Computed values

compound; case; method; remark; surface stress f along the 5.19 Å cell axis (f > 0 for tension) [N/m]; diagonal component of the surface stress tensor perpendicular to the 5.19 Å lattice vector (tension taken as positive) [N/m]; magnitude of the shear component of the surface stress along the 5.19 Å axis [N/m]
substrate-free Hf0.5Zr0.5O2 film with a thickness of 6 cation layers, cut parallel to the (100) plane of the polar Pca21 crystal; P ∥ c, alternating Hf/Zr planes, ε_biaxial = +3%, clean; r2SCAN+rVV10; "not checked against measurements; it may have no barrier to the lower form; only metastable"; -2.97; -3.54; 0.89